Relaxed structures from a DFT study of interstitial C near the interface of nitrided SiO2 on 4H-SiC(11-20)

They can include metastable forms and reference structures, such as a clean host or a free molecule. Learned potentials proposed many of the starting structures, and made any amorphous part.

A periodic cell (C69H4N12O60Si107, charge +1, net moment 1 μB), relaxed in HSE06:
252
Lattice="10.6618 0 0 0 10.0772 0 0.2082 1.0451 27.3764" pbc="T T T"
Si 2.648 0.203 0.575
C 2.739 2.162 0.558
Si 0.967 2.912 0.633
Si 8.032 0.431 0.717
Si 9.972 5.413 0.672
Si 6.23 7.842 0.685
C 6.322 9.716 0.692
Si 6.282 2.879 0.779
Si 4.614 5.31 0.773
Si 0.957 7.873 0.758
N 1.024 9.634 0.849
N 7.864 2.176 0.918
N 6.231 4.628 0.903
N 0.894 4.671 0.862
N 4.657 7.063 0.875
N 10.039 7.162 0.893
C 0.056 2.158 2.13
C 8.956 4.694 2.124
C 7.237 7.196 2.129
Si 3.67 7.782 2.143
C 3.636 9.692 2.105
C 8.981 9.726 2.148
Si 0.089 0.269 2.157
Si 5.394 0.291 2.181
C 5.361 2.173 2.244
Si 3.599 2.781 2.183
Si 8.927 2.803 2.171
C 3.604 4.675 2.224
Si 1.839 5.301 2.201
Si 7.188 5.309 2.19
C 1.907 7.182 2.207
Si 9.011 7.825 2.162
Si 2.715 0.294 3.653
Si 8.094 0.272 3.72
C 2.698 2.17 3.701
C 8.08 2.174 3.748
Si 0.927 2.788 3.713
Si 9.846 5.306 3.719
C 4.551 7.199 3.701
C 9.885 7.205 3.722
Si 0.987 7.824 3.728
Si 6.344 7.823 3.689
C 0.957 9.716 3.726
C 6.308 9.711 3.714
Si 6.289 2.792 3.752
C 0.959 4.679 3.756
C 6.302 4.689 3.755
Si 4.512 5.292 3.767
Si 3.569 7.975 5.062
Si 5.418 0.279 5.24
C 7.288 7.182 5.195
Si 9.033 7.818 5.247
C 3.603 9.805 5.201
Si 0.083 0.261 5.271
C 0.07 2.151 5.269
C 5.397 2.157 5.276
Si 3.604 2.742 5.264
Si 8.961 2.78 5.281
C 3.623 4.639 5.31
C 8.96 4.665 5.269
Si 1.853 5.293 5.297
Si 7.189 5.286 5.28
C 1.881 7.207 5.29
C 8.974 9.707 5.266
C 4.792 7.573 6.357
Si 6.551 7.906 6.711
Si 8.107 0.281 6.812
C 2.719 2.122 6.822
C 8.078 2.154 6.823
Si 6.293 2.732 6.821
Si 0.946 2.76 6.818
C 6.297 4.624 6.824
C 0.95 4.654 6.826
Si 9.837 5.285 6.819
C 9.852 7.18 6.814
Si 0.959 7.806 6.833
C 0.95 9.689 6.826
C 6.326 9.751 6.792
Si 2.715 10.317 6.802
Si 4.484 5.016 6.93
C 4.295 6.797 7.277
C 5.375 2.108 8.348
C 7.165 7.18 8.314
Si 5.396 10.293 8.349
C 10.716 2.131 8.358
Si 3.578 2.675 8.406
Si 8.942 2.762 8.375
C 3.555 4.526 8.443
C 8.937 4.651 8.358
Si 1.802 5.24 8.392
Si 7.159 5.277 8.358
C 1.743 7.147 8.411
Si 8.96 7.795 8.361
C 3.601 9.648 8.35
C 8.95 9.685 8.357
Si 10.724 10.314 8.378
Si 3.451 7.789 8.577
C 2.687 2.081 9.941
C 8.034 2.125 9.903
Si 0.915 2.73 9.921
Si 6.256 2.745 9.889
C 0.914 4.618 9.918
C 6.261 4.642 9.89
Si 4.477 5.236 9.93
Si 9.802 5.258 9.916
C 9.795 7.153 9.908
Si 0.889 7.778 9.942
Si 6.265 7.788 9.876
C 0.926 9.663 9.933
C 6.269 9.669 9.876
Si 2.701 10.284 9.935
Si 8.05 10.308 9.9
C 4.484 7.146 9.971
C 5.367 2.129 11.415
C 10.682 2.109 11.446
C 8.901 4.623 11.45
Si 1.811 5.244 11.449
Si 7.13 5.269 11.443
C 1.825 7.153 11.432
C 7.147 7.164 11.405
Si 8.929 7.785 11.439
C 8.921 9.676 11.441
Si 5.386 10.304 11.417
Si 3.574 2.735 11.477
Si 8.9 2.729 11.469
C 3.596 4.628 11.456
Si 3.606 7.775 11.512
C 3.599 9.668 11.467
Si 10.697 10.292 11.492
C 6.276 9.673 12.95
C 2.644 2.123 13.048
C 7.999 2.109 13.036
Si 0.868 2.701 13.018
Si 6.232 2.752 12.977
C 0.907 4.604 12.982
C 6.245 4.642 13.012
Si 4.459 5.265 13.016
Si 9.822 5.266 12.964
C 4.534 7.148 13.046
C 9.866 7.153 12.954
Si 0.972 7.77 12.989
Si 6.296 7.778 12.976
Si 2.686 10.318 13.017
Si 8.053 10.283 13.014
C 0.931 9.659 13.083
N 5.201 2.121 14.241
N 1.994 7.086 14.241
N 10.548 1.985 14.317
N 3.465 4.603 14.316
N 7.309 7.119 14.255
N 8.994 9.561 14.34
Si 1.859 5.352 14.416
Si 8.916 7.8 14.432
Si 5.33 10.439 14.374
Si 8.97 2.751 14.535
Si 3.625 2.854 14.48
C 8.977 4.652 14.544
Si 7.224 5.364 14.461
Si 3.564 7.805 14.505
C 3.632 9.67 14.486
Si 10.577 10.315 14.573
H 3.128 10.033 15.391
O 6.33 10.103 15.581
O 0.891 5.141 15.723
O 9.622 7.095 15.735
H 8.389 2.253 15.798
O 6.437 4.928 15.796
Si 9.957 5.489 15.918
O 4.146 7.31 15.927
O 3.145 2.504 16.006
O 0.425 9.895 16.083
O 4.146 4.67 17.117
Si 5.724 5.041 17.225
Si 6.376 10.007 17.167
Si 3.329 3.313 17.421
O 9.521 5.056 17.408
Si 4.622 7.584 17.446
O 5.12 9.107 17.619
O 7.753 9.334 17.599
Si 0.525 9.966 17.721
O 6.387 1.407 17.763
O 5.827 6.554 17.76
O 0.404 1.436 18.127
O 1.893 3.572 18.074
O 6.402 3.99 18.232
O 1.941 9.408 18.261
O 4.215 2.506 18.515
O 3.419 7.321 18.483
O 10.062 9.151 18.562
Si 5.823 2.563 18.71
Si 0.938 2.662 19.012
Si 9.86 5.019 18.988
Si 8.515 9.284 19.016
O 0.422 6.034 19.316
Si 2.732 8.498 19.348
O 10.307 3.531 19.426
O 7.889 8.023 19.8
O 8.606 5.49 19.902
O 8.259 10.59 19.946
O 3.928 9.308 20.064
O 6.309 2.335 20.213
O 1.805 2.178 20.28
O 1.771 7.901 20.504
Si 0.652 6.775 20.741
Si 8.427 6.86 20.767
Si 7.202 1.212 20.96
O 9.894 7.385 21.236
O 6.137 10.158 21.444
Si 4.557 9.785 21.466
Si 2.359 1.849 21.742
O 3.743 1.044 21.826
O 1.038 5.701 21.893
O 7.46 6.625 22.029
O 8.045 1.973 22.117
O 1.185 0.995 22.473
O 4.312 8.597 22.534
O 2.678 3.176 22.62
O 9.68 4.121 22.645
Si 8.323 3.286 23.031
O 7.003 4.229 22.951
Si 0.187 5.149 23.157
Si 6.846 5.806 23.293
O 5.315 6.325 23.566
Si 4.955 7.902 23.833
O 10.202 6.359 23.981
O 6.408 8.551 24.05
Si 1.043 10.863 24.064
Si 2.34 3.402 24.181
O 1.211 4.534 24.234
O 10.161 10.745 24.449
O 1.918 9.6 24.52
O 8.587 2.798 24.561
O 7.704 6.001 24.665
O 1.69 2.066 24.816
O 8.91 8.268 25.029
O 7.586 10.534 25.018
O 3.616 3.775 25.087
Si 9.114 6.67 25.104
O 4.029 8.252 25.13
Si 8.912 1.354 25.185
Si 7.459 8.946 25.175
Si 2.869 9.196 25.753
Si 4.061 4.021 26.609
O 9.551 6.152 26.581
O 6.948 8.42 26.611
O 3.405 10.516 26.605
O 9.183 1.356 26.776
O 5.61 3.5 26.835
H 0.429 3.651 26.778
O 1.919 8.397 26.795
O 4.131 5.643 26.855
H 5.996 11.108 27.175

A periodic cell (C69H4N12O60Si107, net moment 2 μB), relaxed in HSE06:
252
Lattice="10.6618 0 0 0 10.0772 0 0.2082 1.0451 27.3764" pbc="T T T"
Si 2.646 0.205 0.578
C 2.736 2.162 0.553
Si 0.964 2.912 0.637
Si 8.031 0.43 0.725
Si 9.969 5.415 0.677
Si 6.231 7.838 0.68
C 6.323 9.714 0.69
Si 6.281 2.877 0.784
Si 4.614 5.311 0.76
N 4.652 7.064 0.819
Si 0.952 7.873 0.758
N 1.021 9.635 0.843
N 7.865 2.175 0.916
N 6.232 4.627 0.896
N 0.89 4.671 0.854
N 10.033 7.163 0.886
C 0.055 2.156 2.13
C 8.954 4.694 2.121
C 7.237 7.194 2.121
Si 3.674 7.78 2.108
C 3.635 9.693 2.09
C 8.982 9.726 2.149
Si 0.092 0.266 2.162
Si 5.394 0.289 2.184
C 5.361 2.172 2.243
Si 3.599 2.781 2.185
Si 8.927 2.803 2.176
C 3.604 4.673 2.209
Si 1.839 5.301 2.198
Si 7.184 5.309 2.192
C 1.907 7.182 2.191
Si 9.01 7.824 2.165
C 4.548 7.202 3.626
Si 2.724 0.281 3.658
Si 8.093 0.272 3.726
C 2.7 2.16 3.697
C 8.08 2.176 3.749
Si 0.931 2.786 3.715
C 0.956 4.677 3.75
Si 9.845 5.309 3.722
C 9.891 7.208 3.719
Si 0.999 7.819 3.729
Si 6.337 7.819 3.688
C 0.962 9.713 3.723
C 6.309 9.711 3.712
Si 6.287 2.796 3.758
C 6.3 4.692 3.754
Si 4.51 5.302 3.758
Si 3.623 7.922 5.055
Si 5.419 0.271 5.249
C 7.294 7.197 5.195
Si 9.032 7.821 5.248
C 3.612 9.777 5.195
Si 0.09 0.259 5.272
C 0.072 2.152 5.269
C 5.397 2.155 5.275
Si 3.606 2.742 5.261
Si 8.962 2.787 5.283
C 3.616 4.63 5.291
C 8.953 4.671 5.269
Si 1.856 5.293 5.294
Si 7.173 5.304 5.289
C 1.892 7.2 5.28
C 8.981 9.713 5.266
C 4.811 7.507 6.312
Si 6.495 7.919 6.706
Si 8.109 0.292 6.811
C 2.724 2.111 6.82
C 8.08 2.167 6.822
Si 6.287 2.745 6.821
Si 0.954 2.758 6.818
C 6.272 4.632 6.824
C 0.951 4.652 6.826
Si 9.838 5.288 6.817
C 9.858 7.182 6.815
Si 0.977 7.796 6.835
C 0.958 9.683 6.826
C 6.348 9.772 6.794
Si 2.731 10.295 6.798
Si 4.44 5.055 6.927
C 4.236 6.782 7.307
Si 7.143 5.287 8.348
C 7.155 7.189 8.315
Si 5.401 10.291 8.342
C 5.376 2.107 8.351
C 10.717 2.13 8.359
Si 3.577 2.669 8.409
Si 8.942 2.769 8.37
C 8.93 4.657 8.358
Si 1.808 5.242 8.393
C 1.746 7.146 8.428
Si 8.95 7.796 8.355
C 3.61 9.64 8.359
C 8.954 9.688 8.357
Si 0.066 10.311 8.375
C 3.545 4.504 8.459
Si 3.485 7.764 8.591
C 2.684 2.07 9.947
C 8.034 2.127 9.903
Si 0.917 2.728 9.918
Si 6.253 2.747 9.884
C 0.908 4.617 9.921
C 6.257 4.643 9.893
Si 4.471 5.238 9.929
Si 9.797 5.261 9.912
C 9.789 7.155 9.911
Si 0.888 7.774 9.941
Si 6.258 7.783 9.881
C 0.927 9.66 9.937
C 6.27 9.668 9.881
Si 2.706 10.273 9.932
Si 8.049 10.307 9.896
C 4.485 7.145 10.026
C 5.365 2.128 11.417
C 10.68 2.108 11.448
Si 1.809 5.243 11.447
Si 7.125 5.269 11.439
C 1.821 7.152 11.444
C 7.146 7.164 11.416
Si 8.926 7.784 11.437
C 8.919 9.676 11.444
Si 5.383 10.302 11.414
Si 3.57 2.733 11.473
Si 8.898 2.729 11.464
C 3.593 4.624 11.465
C 8.896 4.623 11.452
Si 3.606 7.772 11.532
C 3.597 9.666 11.478
Si 10.697 10.291 11.487
C 7.995 2.108 13.037
Si 0.865 2.7 13.015
Si 6.228 2.751 12.974
C 0.903 4.603 12.985
C 6.241 4.641 13.016
Si 4.454 5.265 13.019
Si 9.819 5.265 12.96
C 9.863 7.152 12.959
Si 0.969 7.767 12.991
Si 6.292 7.776 12.98
C 6.274 9.672 12.954
Si 2.684 10.317 13.017
Si 8.05 10.281 13.01
C 2.64 2.121 13.052
C 4.53 7.146 13.074
C 0.929 9.657 13.087
N 5.198 2.121 14.245
N 10.545 1.985 14.32
N 3.461 4.601 14.325
N 1.987 7.086 14.255
N 7.306 7.119 14.265
N 8.989 9.56 14.344
Si 1.855 5.351 14.416
Si 8.913 7.798 14.431
Si 5.324 10.438 14.37
Si 8.966 2.749 14.53
Si 3.621 2.852 14.475
C 8.974 4.651 14.544
Si 7.222 5.364 14.457
Si 3.558 7.805 14.516
C 3.627 9.671 14.493
Si 10.573 10.314 14.566
H 3.124 10.041 15.395
O 6.318 10.103 15.588
O 0.888 5.137 15.728
O 9.617 7.094 15.74
H 8.387 2.255 15.796
O 6.439 4.93 15.8
Si 9.954 5.487 15.912
O 3.147 2.503 16.009
O 4.128 7.321 15.952
O 0.419 9.899 16.085
O 4.147 4.675 17.126
Si 5.725 5.045 17.223
Si 6.376 10.01 17.169
Si 3.332 3.315 17.416
O 9.523 5.055 17.409
Si 4.623 7.588 17.46
O 5.129 9.109 17.644
O 7.757 9.341 17.598
Si 0.524 9.968 17.716
O 6.393 1.408 17.771
O 5.828 6.556 17.767
O 0.409 1.437 18.136
O 1.898 3.575 18.078
O 6.403 3.995 18.235
O 1.939 9.403 18.257
O 4.217 2.508 18.514
O 3.432 7.326 18.513
O 10.064 9.157 18.569
Si 5.824 2.567 18.709
Si 0.945 2.665 19.014
Si 9.866 5.022 18.985
Si 8.515 9.288 19.015
O 0.424 6.041 19.316
O 10.317 3.537 19.431
Si 2.729 8.508 19.355
O 7.89 8.025 19.798
O 8.612 5.492 19.903
O 8.258 10.592 19.949
O 3.911 9.338 20.07
O 6.309 2.341 20.214
O 1.815 2.179 20.28
O 1.767 7.912 20.51
Si 0.651 6.781 20.742
Si 8.428 6.862 20.765
Si 7.202 1.218 20.961
O 9.893 7.391 21.235
O 6.135 10.166 21.445
Si 4.554 9.794 21.473
Si 2.359 1.856 21.749
O 3.745 1.053 21.85
O 1.037 5.705 21.892
O 7.459 6.629 22.024
O 8.047 1.98 22.116
O 1.18 1.003 22.47
O 4.316 8.594 22.526
O 2.673 3.186 22.619
O 9.687 4.12 22.644
O 7.008 4.235 22.946
Si 8.327 3.291 23.033
Si 0.19 5.153 23.16
Si 6.847 5.812 23.293
O 5.315 6.327 23.56
Si 4.953 7.904 23.834
O 10.198 6.361 23.975
O 6.404 8.554 24.049
Si 1.04 10.868 24.064
Si 2.343 3.408 24.186
O 1.219 4.546 24.235
O 10.157 10.754 24.444
O 1.92 9.607 24.509
O 8.588 2.805 24.561
O 7.706 6.006 24.661
O 1.683 2.075 24.811
O 8.912 8.275 25.003
O 7.586 10.54 24.994
O 3.624 3.768 25.083
Si 9.115 6.677 25.106
O 4.018 8.254 25.118
Si 8.909 1.358 25.188
Si 7.463 8.953 25.17
Si 2.863 9.202 25.754
Si 4.063 4.016 26.614
O 9.552 6.159 26.576
O 6.973 8.428 26.606
O 3.397 10.524 26.594
O 9.175 1.352 26.773
O 5.612 3.496 26.834
H 0.428 3.648 26.78
O 4.136 5.639 26.838
O 1.902 8.403 26.781
H 5.996 11.111 27.176

A periodic cell (C69H4N12O60Si107, charge -1, net moment 1 μB), relaxed in HSE06:
252
Lattice="10.6618 0 0 0 10.0772 0 0.2082 1.0451 27.3764" pbc="T T T"
Si 2.599 0.141 0.605
C 2.686 2.101 0.56
Si 0.905 2.843 0.613
Si 7.978 0.372 0.731
Si 9.908 5.357 0.653
Si 6.163 7.79 0.717
C 6.267 9.662 0.705
Si 6.227 2.821 0.787
N 0.832 4.61 0.762
Si 4.558 5.254 0.779
Si 0.897 7.817 0.753
N 0.971 9.577 0.838
N 7.81 2.118 0.9
N 6.175 4.573 0.884
N 4.596 7.005 0.901
N 9.974 7.105 0.879
C 10.663 2.09 2.103
C 8.888 4.636 2.085
Si 1.771 5.237 2.12
C 7.173 7.142 2.143
C 3.587 9.629 2.123
C 8.931 9.666 2.146
Si 0.044 0.205 2.167
Si 5.342 0.235 2.206
C 5.306 2.117 2.242
Si 3.543 2.716 2.203
Si 8.874 2.745 2.163
C 3.536 4.613 2.2
Si 7.121 5.254 2.187
C 1.842 7.117 2.175
Si 3.61 7.72 2.203
Si 8.95 7.764 2.172
C 0.889 4.597 3.613
Si 2.692 0.187 3.716
Si 8.043 0.219 3.727
C 2.664 2.089 3.726
C 8.023 2.117 3.728
Si 0.879 2.706 3.693
C 6.215 4.635 3.731
Si 9.776 5.248 3.683
C 9.801 7.152 3.728
Si 0.932 7.765 3.727
Si 6.261 7.774 3.724
C 0.915 9.648 3.719
C 6.257 9.666 3.724
Si 6.234 2.742 3.756
Si 4.44 5.25 3.753
C 4.485 7.151 3.756
Si 1.779 5.236 5.132
C 10.67 2.041 5.225
C 8.821 4.612 5.184
C 1.835 7.129 5.208
Si 5.376 0.221 5.277
C 5.364 2.118 5.292
Si 3.575 2.731 5.282
Si 8.912 2.725 5.259
C 3.562 4.618 5.297
Si 7.092 5.265 5.252
C 7.136 7.158 5.256
Si 3.587 7.774 5.288
Si 8.916 7.781 5.266
C 3.597 9.665 5.266
C 8.92 9.659 5.261
Si 0.056 10.23 5.294
C 0.697 4.453 6.422
Si 9.713 5.254 6.704
C 2.711 2.123 6.834
C 8.049 2.128 6.823
Si 0.904 2.663 6.753
Si 6.271 2.763 6.819
C 6.256 4.653 6.824
Si 4.465 5.285 6.847
C 9.762 7.144 6.78
C 4.488 7.181 6.846
Si 6.273 7.789 6.811
C 0.953 9.601 6.838
C 6.28 9.681 6.813
Si 2.699 10.281 6.826
Si 8.061 10.306 6.811
Si 0.993 7.426 6.903
C 1.181 5.497 7.24
C 8.97 4.643 8.338
Si 8.967 7.792 8.332
Si 5.42 10.348 8.35
C 0.073 2.132 8.363
C 5.406 2.156 8.363
Si 3.619 2.766 8.378
Si 8.962 2.756 8.355
C 3.712 4.648 8.449
Si 7.188 5.284 8.353
C 7.183 7.178 8.351
Si 3.694 7.873 8.422
C 3.658 9.742 8.373
C 8.962 9.684 8.353
Si 0.09 10.291 8.355
C 1.985 7.333 8.574
Si 2.06 5.452 8.718
C 8.078 2.145 9.912
C 2.742 2.155 9.933
Si 0.966 2.769 9.908
Si 6.305 2.776 9.891
C 6.349 4.662 9.925
Si 4.597 5.298 9.946
Si 9.885 5.3 9.877
C 4.585 7.198 9.949
C 9.888 7.196 9.883
Si 6.34 7.819 9.897
C 6.316 9.708 9.885
Si 2.751 10.34 9.916
Si 8.094 10.329 9.893
C 0.99 4.652 10.017
Si 1 7.875 9.975
C 0.964 9.743 9.962
C 5.415 2.168 11.426
C 8.98 4.665 11.446
Si 7.216 5.308 11.447
C 7.234 7.204 11.428
Si 9.015 7.818 11.422
C 8.976 9.711 11.445
Si 5.432 10.343 11.41
C 10.734 2.162 11.46
Si 3.627 2.79 11.463
Si 8.956 2.772 11.456
C 3.668 4.684 11.471
Si 1.871 5.289 11.519
C 1.888 7.199 11.487
Si 3.671 7.819 11.47
C 3.645 9.717 11.465
Si 10.744 10.35 11.492
C 8.053 2.149 13.037
C 2.698 2.169 13.048
Si 0.921 2.746 13.025
Si 6.286 2.793 12.973
C 0.971 4.645 13.045
C 6.311 4.684 13.026
Si 4.526 5.314 13.019
Si 9.888 5.306 12.962
C 4.598 7.196 13.039
C 9.934 7.193 12.966
Si 1.039 7.816 13.014
Si 6.363 7.819 12.974
C 6.329 9.715 12.954
Si 8.105 10.32 13.001
Si 2.739 10.361 13.006
C 0.983 9.706 13.098
N 10.601 2.026 14.334
N 5.258 2.166 14.253
N 3.533 4.652 14.337
N 2.055 7.135 14.289
N 7.363 7.161 14.276
N 9.039 9.601 14.346
Si 8.972 7.838 14.427
Si 5.378 10.482 14.361
Si 9.021 2.789 14.528
Si 3.679 2.898 14.466
C 9.033 4.692 14.549
Si 1.922 5.4 14.454
Si 7.281 5.406 14.465
Si 3.631 7.85 14.492
C 3.684 9.714 14.484
Si 10.622 10.355 14.563
H 3.179 10.077 15.387
O 6.356 10.137 15.591
O 9.671 7.136 15.746
H 8.438 2.3 15.797
O 6.499 4.976 15.818
O 0.952 5.195 15.772
Si 10.009 5.529 15.914
O 4.222 7.362 15.928
O 3.186 2.545 16
O 0.45 9.924 16.091
O 4.185 4.705 17.137
Si 5.765 5.078 17.23
Si 6.411 10.041 17.166
Si 3.366 3.343 17.41
O 9.552 5.088 17.406
Si 4.664 7.622 17.45
O 7.789 9.364 17.595
O 5.167 9.142 17.657
Si 0.539 9.992 17.715
O 6.437 1.436 17.778
O 5.856 6.584 17.793
O 0.421 1.462 18.131
O 1.934 3.591 18.085
O 6.431 4.022 18.248
O 1.95 9.43 18.269
O 4.248 2.527 18.506
O 3.45 7.358 18.483
O 10.085 9.182 18.581
Si 5.852 2.591 18.709
Si 0.969 2.683 19.009
Si 9.887 5.041 18.978
Si 8.532 9.302 19.015
O 0.443 6.06 19.321
Si 2.743 8.519 19.348
O 10.342 3.558 19.427
O 7.901 8.033 19.785
O 8.632 5.502 19.899
O 8.257 10.594 19.961
O 3.92 9.352 20.068
O 6.317 2.353 20.22
O 1.821 2.182 20.281
O 1.789 7.911 20.509
Si 0.657 6.796 20.748
Si 8.434 6.872 20.757
Si 7.198 1.221 20.967
O 9.896 7.412 21.229
Si 4.543 9.803 21.48
O 6.124 10.177 21.455
Si 2.335 1.85 21.759
O 3.726 1.055 21.864
O 1.018 5.717 21.903
O 7.446 6.629 22.001
O 8.046 1.975 22.122
O 1.151 0.989 22.46
O 4.289 8.595 22.518
O 2.627 3.181 22.631
O 9.67 4.119 22.663
O 6.988 4.229 22.917
Si 8.307 3.287 23.043
Si 10.826 5.166 23.17
Si 6.815 5.807 23.261
O 5.278 6.314 23.512
Si 4.906 7.884 23.826
O 10.155 6.379 23.964
O 6.354 8.53 24.056
Si 0.986 10.855 24.056
Si 2.293 3.4 24.2
O 1.194 4.564 24.246
O 10.097 10.736 24.417
O 1.876 9.602 24.502
O 8.543 2.788 24.568
O 7.662 5.998 24.631
O 1.605 2.071 24.802
O 8.847 8.266 25.029
O 7.523 10.522 24.989
O 3.579 3.728 25.093
Si 9.062 6.669 25.099
O 3.953 8.215 25.1
Si 8.854 1.33 25.189
Si 7.393 8.936 25.196
Si 2.803 9.167 25.754
Si 4.012 3.967 26.632
O 9.479 6.115 26.55
O 6.873 8.399 26.614
O 3.353 10.47 26.606
O 9.121 1.293 26.769
O 5.559 3.443 26.831
H 0.388 3.547 26.752
O 4.084 5.593 26.841
O 1.827 8.36 26.752
H 5.933 11.057 27.195
